Computed values

We ran DFT (r2SCAN) on LaHgO2F (Pnma) and found that its V/N is 18.5 Å^3/atom.